Simulation summary

When the reaction SbH3(g) → SbH2* + H* (dissociative adsorption) at the two atoms of one dimer (bare As and bare As) on β phase of the clean GaAs(001)-c(4×4) surface (central member of a block of dimers, supercell area 1.28 nm²) is calculated with r2SCAN+rVV10 (remark: this method missed its lab check on barriers; other bonds change too), the Ea,rev is 0.39 eV.
We ran HSE06 on r2SCAN+rVV10 geometries on polar orthorhombic (Pca21) HfO2 with Y on 12.5% of the cation sites and compensating vacancies on 3.12% of the O sites ((111) film at -2% biaxial strain, one quasi-random Hf28Y4O62 cell, uniform polarization reversal through the tetragonal structure) (remark: not checked against measurements; the tetragonal structure is distorted; the reversed state isn't stable) and found that its energy barrier to the tetragonal phase is 39.5 meV per formula unit.
When the band of the bend of OH bonded to Ga and In (the 4th highest in wavenumber of 4 such; 2 modes per cell) at the reacting site after the step O-H* + WF6 → O-WF5* + HF on InGaZnO4 (amorphous, surface OH: 6.9 nm⁻²) (A_cell = 1.2 nm²) is calculated with GGA-PBEsol (remark: not checked against measurements; one small patch, and a learned potential made the glass; the product may have lower forms), the IR intensity per cell with the field normal to the surface is 7.3 km/mol.
We ran optB88-vdW//rev-vdW-DF2 on SiH3CH3* → CH3* + SiH3* on Cl-precovered, Si-terminated Mo3Si(110) (8.9 Cl/nm²) (lateral cell area: 1.35 nm²) (remark: the same calculation in rev-vdW-DF2 missed its lab check on clean surfaces' barriers; the layer rearranges into a higher form than its reference, and a lower one may exist) and found that its intrinsic activation energy of the surface step, from the adsorbed reactant is 3.03 eV, its reverse barrier referenced to the products adsorbed separately is 1.23 eV and its apparent activation energy relative to the gas-phase reactant is 2.78 eV.
We ran PBEsol on HSE06 geometries on a defect pair of Mn substituting for Ga and B substituting for Ga (MnGa–BGa) in wurtzite GaN (charge +1, spin 3/2, about C1 symmetry, nucleus: Ga with 4 N at 1.93 to 2.01 Å, 3.24 Å from the atom with the most spin) (remark: the isotropic part lacks core polarization) and found that its ⁶⁹Ga isotropic hyperfine coupling is 25.0 MHz and its Ga-69 dipolar hyperfine constant A_dip (A∥ = A_iso + 2A_dip) is 2.13 MHz.
We ran r2SCAN+rVV10 on a single niobium adatom at an A-type step, with its square microfacet, on Ru(0001) (remark: this method missed its lab check on metal adatoms; the slab's magnetism may be an artefact) and found that its energy change on adsorbing a free atom at the step's foot (negative if bound) is -7.755 eV.
We ran r²SCAN on oxygen vacancy (V_O) in the vicinity of the GeO2/Ge(001) interface (2.1 Å into the amorphous GeO2 from interface 1, total charge +1, reaction: Ge-H-Ge → Ge-Ge + H on a nearby anion) (remark: one path at one site in one model; not checked against measurements) and found that its forward reaction barrier is 1.32 eV.
We ran r2SCAN+rVV10 on the reaction Si-H* + Al(OiPr)3 → Si-Al(OiPr)2* + iPrOH (ligand exchange on a hydrogen-ended surface) on Si(100)-(2×1):H (one H per dimer atom) (lateral cell size 1.18 nm²) (remark: its k-points omit Γ, so the gap may be too wide) and found that its calculated thin-slab band gap including surface states before the reaction is 1.69 eV and its calculated gap between the highest occupied and lowest unoccupied levels of the reacted thin slab (surface states included, any gaseous product removed) is 1.70 eV.
We ran r2SCAN ΔSCF on an O atom (of a hydroxyl; neighbours Ga at 1.88 Å (which has 5 O), In at 2.59 Å (6 O); H at 0.968 Å; 0.97 Å from the defect) at interstitial H (charge +1; as a hydroxyl; nearest metals Ga at 2.4 Å, Zn at 2.6 Å, In at 3.0 Å, Ga at 3.1 Å and Zn at 3.3 Å) in amorphous In-Ga-Zn oxide (In:Ga:Zn = 1:3:2) (remark: a learned potential made the glass; without the cell's charged background, about 0.2 eV higher per unit of positive charge) and found that its XPS chemical shift ΔEb of the O 1s level relative to its mean in the defect-free film is 1.07 eV.
When the reaction NH3* + O* → NH2* + OH* on Mo/Si-terminated tetragonal MoSi2(110) is calculated with rev-vdW-DF2 (remark: this method missed its lab check), the barrier height from the separately adsorbed reactants is 1.02 eV.
We ran r²SCAN on an O atom (bonded to 2 Ga and 1 Zn; 3.45 Å from the defect) at an O vacancy holding two H (charge 0; as two H on metals; the missing O was bonded to 2 Ga and 1 Zn; nearest metals Ga at 1.7 Å, Zn at 2.6 Å, Ga at 2.6 Å, Ga at 3.1 Å and Ga at 3.1 Å) in amorphous In-Ga-Zn oxide (In:Ga:Zn = 1:2:1) (remark: not checked against measurements; a learned potential made the glass; includes a lasting rearrangement of the glass; with the core hole its sign may differ) and found that its O 1s binding energy shift without final-state effects, relative to the O average in the defect-free film is 0.34 eV and its initial-state oxygen 1s core-electron binding energy minus that of the same atom without the defect is 0.08 eV.
When a Zn interstitial defect (Zn(i)) in zinc-blende SiGe (F-43m) (an ordered alloy, charge +1, spin 1/2, about Td symmetry, nucleus: Si with 4 Ge at 2.40 Å, 4.63 Å from the atom with the most spin, mean of 12 alike) is calculated with HSE (remark: the isotropic part lacks core polarization), the ²⁹Si isotropic hyperfine coupling constant is -4.77 MHz and the A_dip(²⁹Si) (A∥ = A_iso + 2A_dip) is -1.18 MHz.
We ran r²SCAN on C_O with added H near the a-HfO2/a-InGaZnO4 interface (6.7 Å into the a-InGaZnO4 from interface 1) (remark: one site in one model; a metastable level in HSE06; the glass itself may hold the carrier; the same calculation in HSE06 missed its lab check) and found that its Fermi level above the amorphous InGaZnO4 VBM at which charge states 0 and -1 have equal formation energy is 1.14 eV.
We ran DD-PBE0 on HSE06 geometries on Co substituting for La (CoLa) in A-type La2O3 (charge -1, spin 3/2, about C3v symmetry, nucleus: O with 1 Co at 2.00 Å and 3 La at 2.43 to 2.49 Å, 2.0 Å from the atom with the most spin, mean of 3 alike) and found that its isotropic hyperfine interaction with the oxygen-17 nucleus is -8.27 MHz, its ¹⁷O anisotropic HFCC A_aniso (A∥ = A_iso + 2A_aniso) is 1.76 MHz, its eQV_zz/h at the ¹⁷O nucleus is -2.18 MHz and its spin-up minus spin-down electron count in the atom's Voronoi cell is 0.063 electrons.
When Mo diffusion by exchange with a vacancy in Ru2Al3 (I4/mmm) (substituting for Ru, as a complex with a vacant Ru site) is calculated with optB86b-vdW on r2SCAN geometries (remark: the same calculation in r2SCAN missed its lab check; an upper bound), the Ea for diffusion at constant cv is 2.80 eV.
When dissolved Ge in HfN (Fm-3m) (rich limits set by the pure elements or spontaneous vacancies, ignoring other compounds) is calculated with r²SCAN (remark: this method missed its lab check), the equilibrium activation energy Q for diffusion via Hf vacancies in the Hf-rich limit, measured from its lowest-energy site is 5.95 eV, the activation energy for N-vacancy-mediated diffusion at equilibrium under Hf-rich conditions, referenced to the most stable site is 3.38 eV, the activation energy for Hf-vacancy-mediated diffusion at equilibrium under N-rich conditions, referenced to the most stable site is 3.30 eV and the equilibrium activation energy Q for diffusion via N vacancies in the N-rich limit, measured from its lowest-energy site is 4.26 eV.
When one H2O molecule in GeSe in non-crystalline form (lowest-energy site in one cell, centered 2.83 Å from the nearest atom of the pristine glass, shortest contact H–Se 2.36 Å) is calculated with rev-vdW-DF2 on r2SCAN+rVV10 geometries (remark: not checked against measurements; a learned potential made the glass), the incorporation energy E_inc (free-gas reference, negative means bound) is -0.53 eV.
We ran ωB97M-V//ωB97X-D3(BJ) on the gas-phase OA reaction Rh(hfac)(CO)2 + Si2H6 ⟶ Rh(SiH3)2(hfac)(CO)2 (hfac: hexafluoroacetylacetonate) (remark: this method missed its lab check on transition metals' reaction enthalpies) and found that its enthalpy of reaction at 298 K is -52.9 kJ/mol, its Gibbs free energy change for the reaction at 100 °C and 1 bar is 9.5 kJ/mol, its Gibbs free energy change for the reaction at 200 °C and 1 bar is 27.1 kJ/mol, its Gibbs free energy change for the reaction at 300 °C and 1 bar is 44.6 kJ/mol and its Gibbs free energy change for the reaction at 400 °C and 1 bar is 62.0 kJ/mol.
We ran PBE0-D3(BJ)//ωB97X-D3(BJ) on the gas-phase formation of NbCl3F2 and HCl from NbCl4F and HF by protonolysis (remark: the same calculation in ωB97M-V missed its lab check on activation energies) and found that its singlet TS enthalpy relative to isolated reactants (T = 298 K) is -0.2 kJ/mol.
We ran HSE06-D3(BJ)//r2SCAN+rVV10 on the reaction F* + H* → HF(g) (recombinative desorption) at two bonded surface atoms (Si-F and C-H) on otherwise hydrogen-terminated 4H-SiC(11-20) surface (lateral cell size 1.07 nm²) (remark: not checked against measurements) and found that its energy of the separated products relative to the initial state is 4.45 eV, its reaction energy to the adsorbed products, before desorption is 3.83 eV and its energy required to desorb the gaseous product is 0.62 eV.
We ran HSE on Nb on Al's site in α-Al2O3 (R-3c) (charge +1, spin 1/2, about C1 symmetry, nucleus: Al with 6 O at 1.82 to 2.01 Å, 2.87 Å from the atom with the most spin) (remark: the isotropic part lacks core polarization) and found that its ²⁷Al Fermi contact coupling A_iso is 14.1 MHz and its b(²⁷Al) = (A∥ − A_iso)/2 is 0.74 MHz.
When an ordered alloy with Nb on 1 of 8 Ti sites in TiN (Fm-3m) (neutral Ti7NbN8 cell of symmetry Fm-3m, in tension along [100], other stresses relaxed) is calculated with r²SCAN, the lateral strain normal to both the tensile axis and [010] at 1% elongation is -0.2 %, the lateral strain normal to both the tensile axis and [010] at 2.5% elongation is -0.4 %, the lateral strain normal to both the tensile axis and [010] at 5% elongation is -0.8 %, the lateral strain normal to both the tensile axis and [010] at 7.5% elongation is -1.1 %, the lateral strain normal to both the tensile axis and [010] at 10% elongation is -1.5 % and the lateral strain normal to both the tensile axis and [010] at 12.5% elongation is -1.8 %.
When Sc on Hf's site next to Ta on Hf's site in monoclinic HfO2 (P21/c) (charge 0) is calculated with r²SCAN, the Bader charge of one O atom 1.2 Å from the defect center is -1.26 e, the Bader charge of one O atom 1.3 Å from the defect center is -1.24 e, the Bader charge of one O atom 2.4 Å from the defect center is -1.25 e, the Bader charge of one O atom 2.5 Å from the defect center is -1.29 e, the Bader charge of one O atom 2.6 Å from the defect center is -1.34 e and the Bader charge of one O atom 2.7 Å from the defect center is -1.34 e.
When the reaction Al(CH3CH(CH2)CH3)3* → Al(CH3CH(CH2)CH3)2* + CH3CH(CH2)CH3* on Al-terminated RuAl(100) precovered with 1.9 Me-amd per nm² (1.61 nm² cell, Me-amd: N,N'-dimethylacetamidinate) is calculated with optB88-vdW//rev-vdW-DF2 (remark: the same calculation in rev-vdW-DF2 missed its lab check on clean surfaces' barriers; the barrier may be far too high, as the path may not begin at the reactant's lowest pose; the saddle has no imaginary mode on a rigid slab; the clean surface was searched harder than the layer), the ΔETS relative to the clean surface (gas-phase reference for both) is 0.08 eV.
When the band of the rock of CH3 bonded to Si (mixed with the antisymmetric Si-C stretch of CH3 bonded to Si; the 3rd highest in wavenumber of 3 such; 2 modes per cell) at the reacting site before the step O-SiMe3* + SiCl4 → O-SiCl3* + SiMe3Cl (earlier: SiMe3(NMe2) binds at O-H and loses NMe2 as HNMe2) on α-cristobalite SiO2(101) with 4.9 single silanols per nm² (1.6 nm² cell) is calculated with GGA-PBEsol (remark: such values missed their lab check in r2SCAN+rVV10; less sure, as it couples to atoms that were held), the ω_harm (intensity-weighted mean) is 641 cm^-1.
When Ta(NtBu)(NEt2)3 adsorbed on Ge(100)-(2×1), with one H on each dimer atom (not dissociated, surface concentration 0.39E14 cm-2) is calculated with r2SCAN+rVV10 (remark: not checked against measurements), the E_ads (negative for stable adsorption) is -0.81 eV.
We ran r²SCAN on a N interstitial defect (N(i)) in TiC (Fm-3m) (another low-energy configuration, substitutional N on the C sublattice with the ejected C left off-lattice, N with 6 Ti and 1 C neighbors and 0.17 Å from the closest C site of the perfect crystal) and found that its closest N-Ti contact is 2.08 angstrom and its closest N-C contact is 2.47 angstrom.
We ran r²SCAN on an extra Ge atom in amorphous AlN (mean over cells' lowest sites) (remark: not checked against measurements; a learned potential made the glass) and found that its E(0/2+) - E_VBM is 1.32 eV.
When a defect pair of a vacancy on the O sublattice and Ge substituting for Zr (VO–GeZr) in monoclinic ZrO2 (P21/c) (charge -1, spin 1/2, on the O site with 3 Zr at a mean 2.09 Å, about C1 symmetry, nucleus: Zr with 6 O at 2.04 to 2.28 Å, 2.89 Å from the atom with the most spin) is calculated with DD-PBE0 on HSE06 geometries, the spin-up minus spin-down electron count in the atom's Voronoi cell is 0.172 electrons.
When Ir substituting for Ba (IrBa) in rhombohedral BaTiO3 is calculated with r²SCAN (remark: the spin is unsure), the no. of unpaired electrons for defect charge +5 is 0.0, the no. of unpaired electrons for defect charge +4 is 1, the no. of unpaired electrons for defect charge +3 is 0.0, the no. of unpaired electrons for defect charge +1 is 0.0, the no. of unpaired electrons for defect charge -1 is 0.0 and the m_loc(Ir), q = +4, PAW-sphere projection is 0.44 μ_B.
We ran GGA-PBEsol on Si migration by the interstitial mechanism in cubic Y2O3 (Ia-3) (path: the lowest for long-range travel, charge 0) (remark: a rival form or path lies close; not checked against measurements) and found that its ΔP_min, lowest principal value of the transition-state elastic dipole tensor less the orientational average of the ground-state one (P > 0 for expansion) is -4.8 eV, its middle eigenvalue of ΔP = P_saddle − ⟨P_ground state⟩, with ⟨ ⟩ the average over orientations (positive for lattice expansion) is 1.5 eV and its largest principal value of the saddle-point elastic dipole tensor relative to the orientationally averaged ground-state dipole tensor (positive for lattice expansion) is 3.9 eV.
When the reaction Ti* + 4 F* + 3 H2(g) → Ti vacancy + TiH3F(g) + 3 HF(g) at a top Ti atom (originally bonded to 4 O and 2 F) on anatase TiO2(101) fluorinated to 10.3 F per nm² (A = 1.16 nm² per surface cell) is calculated with r2SCAN+rVV10 (remark: this method missed its lab check on which materials etch), the overall energy of reaction per atom etched is 10.37 eV.